DFT results

CoRh$_{3}$Te$_{4}$Br$_{4}$ [R3m, no. 160] / r²SCAN+rVV10 / density 6.674 g cm⁻³ / average nearest-neighbour interatomic distance 2.549 angstrom / cell parameter a 7.402 angstrom / unit-cell parameter c 18.84 angstrom / average distance between Co and its 6 nearest neighbours 2.528 angstrom / average distance between Rh and its 6 nearest neighbours 2.609 angstrom
Hf$_{2}$ZrCu$_{5}$ [I4/mmm, no. 139] / r2SCAN / ΔH$_{f}$ -0.12 eV per atom